Simulation summary

Q: What does DFT (PBEsol) give for AuRhGeS4 (No. 74) (-2.25% biaxial (100) strain at constant perpendicular cell length)?
A: The mean in-plane stress, positive in tension is -6.230 GPa.

Q: What does r2SCAN meta-GGA give for SBN50 (No. 10) (under biaxial strain of +2.4% in the (100) plane)?
A: The mean in-plane stress, positive in tension is 4.277 GPa.

Q: What does r2SCAN meta-GGA give for Sc6WO12 (No. 148) (+2.4% biaxial (0001) strain at constant perpendicular cell length)?
A: The mean in-plane stress, positive in tension is 8.646 GPa.

Q: What does r2SCAN meta-GGA give for Nb3SnC (No. 63) (under biaxial strain of +1% in the (100) plane)?
A: The mean in-plane stress, positive in tension is 1.968 GPa.

Task: estimate the r2SCAN meta-GGA result for V7Rh (I4/mmm) (-3% biaxial strain in the (001) plane, other dimensions held).
Answer: mean in-plane stress, positive in tension -17.07 GPa

Q: What does r²SCAN+D3(BJ) give for Sb2InSn (No. 123) (-3% biaxial (001) strain at constant perpendicular cell length)?
A: The mean in-plane stress, positive in tension is -6.047 GPa.

Q: What does HSE06 hybrid DFT give for Mg2In4AlZnSn4 (I222) (-1.5% biaxial strain in the (010) plane, other dimensions held)?
A: The mean in-plane stress, positive in tension is -1.792 GPa.

Q: What does DFT-LDA give for Ta2Co2Al (No. 127) (under biaxial strain of +3% in the (001) plane)?
A: The mean in-plane stress, positive in tension is 7.770 GPa.